First-principles data

amorphous (SiO2)0.684(Y2O3)0.243(Al2O3)0.072
functional: r2SCAN+rVV10
remark: a learned potential made the glass
mass per unit volume: 3.56 g cm⁻³

amorphous (Ga2O3)0.204(In2O3)0.204(SnO2)0.394(HfO2)0.197
functional: r2SCAN
remark: a learned potential made the glass
low-frequency dielectric constant: 14.120

amorphous O66.67Hf33.33
functional: r2SCAN+rVV10
remark: a learned potential made the glass
harmonic heat capacity at 500 K: 0.317 J/(g K)
harmonic heat capacity at 600 K: 0.328 J/(g K)

amorphous (SiO2)0.788(La2O3)0.158(Ta2O5)0.055
functional: HSE06
remark: a learned potential made the glass
calculated gap with tail states: 5.346 eV